Simulation summary

r²SCAN gives a neutral missing Ti atom (VTi) in Ti3Ga2N [P4132] (24-atom cell) a largest displacement of a host atom of 0.159 Å. GGA-PBEsol predicts that a neutral Zr self-interstitial (Zr_i) in Zr3SnTe8 [P63mc] (24-atom cell) has a largest displacement of a host atom of 0.712 Å. r²SCAN predicts that a neutral H interstitial in Cu3BiS4 [I-42m] (32-atom cell) has a largest displacement of a host atom of 0.551 Å. r²SCAN gives a neutral C interstitial in NbW3Mo2C3 [P3m1] (36-atom cell) a largest displacement of a host atom of 0.165 Å. r²SCAN predicts that a neutral missing Ga atom (VGa) (next to 2 N) in Ga4Al4N5As3 [Cm] (32-atom cell) has a largest displacement of a host atom of 0.614 Å. r²SCAN gives a neutral S interstitial in Mg3Zn4S2Se5 [R3m] (42-atom cell) a largest displacement of a host atom of 1.300 Å. r²SCAN predicts that a neutral F interstitial (F_i) in SrCu2B2O6 [I4/mcm] (44-atom cell) (remark: not the ground state) has a largest displacement of a host atom of 0.758 Å. r²SCAN gives a neutral H interstitial (H_i) in Y2ZnAl [P4/mmm] (32-atom cell) a largest displacement of a host atom of 0.193 Å.